With r2SCAN+rVV10 with HSE06 band edges, we obtain for Cd<sub>Te</sub> in MgCd<sub>2</sub>Te<sub>3</sub> (space group Cc, monoclinic) (4a (0.38, 0.42, 0.13), allowed μ<sub>i</sub> giving the lowest defect ΔH<sub>f</sub>) (remark: further charges may be stable) a formation energy ΔE<sub>f</sub> with the Fermi level at the center of the bandgap of 2.54 eV.
With r2SCAN+rVV10 with HSE06 band edges, we obtain for V<sub>Po</sub> in RbSb<sub>2</sub>Po<sub>4</sub> (space group P-1, triclinic) (Wyckoff 2i, x = 0.38, y = 0.62, z = 0.1, growth conditions giving the defect its lowest formation energy) (remark: further charges may be stable; From another starting structure this defect rearranged the whole cell, so a lower form exists, its energies are upper limits, and its levels may be wrong) a formation energy ΔE<sub>f</sub> with the Fermi level at the center of the bandgap of 0.68 eV.
With r2SCAN with HSE06 band edges, we obtain for Sr<sub>Ag</sub> in Ag<sub>3</sub>AuSeS (space group I2<sub>1</sub>3, cubic) (12b position, fractional coordinates 0.86, 0, 0.25, optimal growth conditions for forming the defect) a formation energy ΔE<sub>f</sub> with the Fermi level at the center of the bandgap of 0.92 eV.
Calculations on Sn<sub>Mg</sub> in chalcopyrite MgSnAs<sub>2</sub> (at the chemical potential limit most favorable to the defect) with r2SCAN+rVV10 with HSE06 band edges yield a formation energy ΔE<sub>f</sub> with the Fermi level at the center of the bandgap of 0.40 eV.
With r2SCAN with HSE06 band edges, we obtain for V<sub>Sn</sub> in tetragonal rutile SnO<sub>2</sub> (at the chemical potential limit most favorable to the defect) a formation energy ΔE<sub>f</sub> with the Fermi level at the center of the bandgap of 9.00 eV.
With r2SCAN with HSE06 band edges, we obtain for Si<sub>Al</sub> in Ca<sub>3</sub>Al<sub>2</sub>P<sub>4</sub> (space group C2/c, monoclinic) (at the chemical potential limit most favorable to the defect) (remark: further charges may be stable) a formation energy ΔE<sub>f</sub> with the Fermi level at the center of the bandgap of 0.57 eV.
With r2SCAN with HSE06 band edges, we obtain for interstitial H in Bi2WO6 (space group Pca21) (in the growth that favours it most) a formation energy ΔE<sub>f</sub> with the Fermi level at the center of the bandgap of -0.09 eV.
With r2SCAN with HSE06 band edges, we obtain for O<sub>i</sub> in In<sub>7</sub>GaO<sub>12</sub> (space group C2/c, monoclinic) (at the chemical potential limit most favorable to the defect) (remark: further charges may be stable) a formation energy ΔE<sub>f</sub> with the Fermi level at the center of the bandgap of 2.77 eV.